compound	space group	system	method	remark	result
Ba$_3$YFe$_2$O$_9$	P$\bar{3}$m1	neutral interstitial Ba, simulation box of 30 atoms	DFT-HSE06	-	electronic DOS in a window of about ±0.4 eV centered on the Fermi energy 0.009 states/eV per atom; net spin magnetisation per cell 16 μ_B; largest local spin magnetic moment μ$_{spin}$ 3.973 μ_B
RhNiAl$_2$	Fm$\bar{3}$m	-	DFT-HSE06	-	electronic DOS in a window of about ±0.2 eV centered on the Fermi energy 0.464 states/eV per atom; average Fermi velocity 6.392 10⁵ m/s
PtPdNi$_2$	R3m	(11$\bar{2}$0) surface plane, thickness t = 8.0 Å	DFT-PBEsol	-	surface energy σ 2.19 J/m²
Pd$_3$CuGa$_2$	Ibam	-	DFT-r2SCAN	-	ΔH$_f$ -0.50 eV per atom
Ca$_2$Al$_3$Si$_4$	P2$_1$	Mg replacing Ca (site 1 of 2), substituted fraction x = 1/8	DFT-PBEsol	-	ΔE$_{sub}$ 1.35 eV
TlCNS	Pbcm	(010) surface plane, thickness t = 16.7 Å	DFT-PBEsol	-	electron affinity 3.84 eV
PtPd2Te6	P-3m1	neutral C interstitial, 36-atom cell	DFT-PBEsol	-	electronic DOS in a window of about ±0.4 eV centered on the Fermi energy 0.441 states/eV per atom
Lu$_2$TaNbO$_8$	P2	Ti replacing Lu (site 2 of 2), substituted fraction x = 1/4	HISS	doubtful	calculated widest DOS gap near the Fermi level E$_F$ 3.666 eV
GeSi$_5$	R3	neutral Ge vacancy (site 1 of 2), Si-rich case, periodic cell with 48 atoms	DFT (LDA)	doubtful: it includes the strain energy of another functional's geometry	ΔE$_f$ 3.75 eV
PtAu$_2$	P$\bar{3}$m1	(11$\bar{2}$0) surface plane, thickness t = 7.1 Å	DFT-r2SCAN	-	surface energy σ 1.41 J/m²
ScAuGa	Pnma	-	PET-MAD-S 1.6 (machine-learned potential)	-	Hill-averaged shear modulus G$_H$ 36.61 GPa; aggregate Young's modulus Y (VRH) 97.73 GPa; ω$_{max}$(Γ) of the simulation cell 243.9 cm^-1; Poisson's ratio (Voigt–Reuss–Hill average) 0.335; longitudinal acoustic velocity (polycrystalline average) 3.947 km/s; isotropic aggregate V$_S$ 1.967 km/s
In$_2$Al$_3$P$_2$As$_3$	C2	(100) surface plane, thickness t = 18.2 Å	DFT-HSE06	-	electron affinity 3.19 eV
Sn$_4$PtS$_9$Se	Cm	Pb replacing Sn (site 4 of 4), 25% Pb doping	HSE06+D3	-	calculated widest DOS gap near the Fermi level E$_F$ 1.299 eV; calculated energy gap between occupied and unoccupied states 1.299 eV
Mg2Au4CuSn	R-3m	neutral Mg-on-Sn antisite, 32-atom cell, from the pure elements	DFT-r2SCAN	-	ΔE$_f$ -1.16 eV
Fr$_2$PdBr$_6$	Fm$\bar{3}$m	(111) surface plane, thickness t = 6.2 Å	DFT-HSE06	-	surface energy σ 0.06 J/m²
Li$_3$AlGa$_2$S$_6$	Cm	-	DFT-HSE06	-	ΔH$_f$ -1.07 eV per atom